Simulation summary

hybrid DFT (HSE06) predicts that Ru4CoAl5 (110) [No. 123] (4.2 Å film) has an E_vac − EF of 4.70 eV. DFT-PBEsol gives TbRh2B2C (100) [No. 139] (5.6 Å film) an E_vac − EF of 4.25 eV. PET-OMat-S (machine-learned potential) predicts that CoPtAl2 [P4/mmm] has a volume of 13.2 A^3/atom. WC gives TiMnSb (001) [No. 129] (6.0 Å film) (remark: doubtful: it includes the strain energy of another functional's geometry) a surface energy per unit area of 0.68 J/m^2. optB86b-vdW gives Zr5Sc3Pb8 [No. 8] a D(E) averaged from about 0.4 eV below to about 0.4 eV above EF of 0.539 states/eV per atom. r²SCAN+rVV10 gives arsenic on the tellurium site (AsTe) (site 1 of 4) in WSTe [No. 1] (1 in 8) a lattice parameter a of 3.329 Å, a length of lattice vector b of 5.775 Å, a c lattice constant of 13.78 Å, an average distance from the impurity site to the 3 nearest atoms of 2.568 Å and a ΔV/V (per-atom volumes) of -2.527 %. hybrid DFT (HSE06) predicts that the (100) surface of In3GaAlSb5 [Imm2] (4.5 Å film) has a calculated E_gap of 1.46 eV. hybrid DFT (HSE06) gives CdSn3Se4 (10-10) [No. 166] (3.6 Å film) a calculated E_gap of 0.76 eV.